Computed values

HfZrSi2 (Pmm2) was studied in PET-OMat-S (machine-learned potential) (remark: without LO-TO splitting), where its highest Γ-point phonon frequency equals 385 cm-1.
Within PBE, trigonal AgPd (P3m1, #156) is found to have a unit-cell parameter a of 2.846 Å, a c-axis length of 9.375 Å, a D$_{calc}$ of 10.82 g/cm^3, an average nearest-neighbor distance ⟨d$_{NN}$⟩ of 2.828 Å, a minimum first-shell coordination distance d$_{min}$ of Pd of 2.809 Å and a longest Pd–X distance (X = first-shell neighbor) of 2.850 Å.
Within PBE, orthorhombic TiTaSi$_{4}$ (F222, #22) (uniaxial [100] strain of -1.6%) is found to have a longest Ta–X distance (X = first-shell neighbor) of 2.833 Å and a mean ε$_{trans}$ of 0.260 %.
Within WC, Hf2ZrTiO8 (P2/m) (+1% uniaxial strain along [001]) (remark: doubtful) is found to have an average electron effective mass of 1.45 m₀.
FePtNi6 (Cmcm) (-0.75% biaxial strain in the (010) plane) was studied in PET-OMat-S (machine-learned potential), where its volume per atom equals 11.5 Å³ per atom.
Within PBE, tetragonal Ruddlesden-Popper Sr$_{3}$Hf$_{2}$O$_{7}$ (uniaxial [110] strain of +2.4%) is found to have a unit-cell parameter a of 4.163 Å, a c-axis length of 20.94 Å, a D$_{calc}$ of 6.701 g/cm^3, an average nearest-neighbor distance ⟨d$_{NN}$⟩ of 2.201 Å, a minimum first-shell coordination distance d$_{min}$ of Hf of 2.069 Å and a longest Hf–X distance (X = first-shell neighbor) of 2.087 Å.
Within r2SCAN, tetragonal Ba$_{2}$BiTaO$_{6}$ (I4/m, #87) (+2.4% [001] uniaxial strain, lateral dimensions fixed) is found to have an E$_{strain}$ of 7.259 meV per atom and a uniaxial tensile stress (negative in compression) of 5.870 GPa.
trirutile zinc tantalate was studied in PET-OMat-S (machine-learned potential), where its VRH shear modulus G equals 80.29 GPa, its VRH-averaged elastic modulus E equals 210.0 GPa, its stiffness matrix element C11 equals 240.3 GPa, its stiffness matrix element C12 equals 144.6 GPa, its stiffness matrix element C13 equals 135.9 GPa and its stiffness matrix element C33 equals 344.0 GPa.
Within PBEsol, a 2D sheet of Sn$_{2}$SSe (lattice fixed to that of Ge$_{2}$SSe) is found to have an ionization energy of 4.21 eV.
Within WC, cubic tantalum (Fm$\bar{3}$m, #225) is found to have a DOS within ~0.2 eV of E$_{F}$ of 1.216 states/eV per atom and a mean carrier speed at the Fermi energy of 5.655 10⁵ m/s.
Within MACE-MPA-0 (machine-learned potential), orthorhombic Ba$_{2}$ScNbO$_{6}$ (Pmm2, #25) is found to have a volume per atom of 14.7 Å³ per atom.
wurtzite boron phosphide was studied in LDA, where its VRH shear modulus G equals 169.1 GPa, its VRH-averaged elastic modulus E equals 384.8 GPa, its stiffness matrix element C11 equals 428.1 GPa, its stiffness matrix element C12 equals 67.01 GPa and its stiffness matrix element C13 equals 30.26 GPa. Experiment gives BP (F-43m) a shear modulus of 136 GPa and a Young's modulus of 324 GPa.
Within PBE+D3, orthorhombic Ga$_{3}$AlP$_{2}$As$_{2}$ (Pmm2, #25) (uniaxial [001] strain of +1%) is found to have a calculated energy gap of 1.03 eV.
tetragonal CoNi$_{2}$Si$_{6}$ (I4/mmm, #139) ((110) plane strained biaxially by +0.5%) was studied in PBE, where its volume per atom equals 13.2 Å³ per atom.
orthorhombic Hf$_{3}$ZrO$_{8}$ (Amm2, #38) ((001) plane strained biaxially by +1.5%) was studied in PBE, where its calculated energy gap equals 4.11 eV.
cubic titanium (Im$\bar{3}$m, #229) was studied in r2SCAN (remark: doubtful: the cell is unstable against strain in DFT), where its stiffness matrix element C11 equals 86.71 GPa, its stiffness matrix element C12 equals 123.2 GPa and its stiffness matrix element C44 equals 43.12 GPa.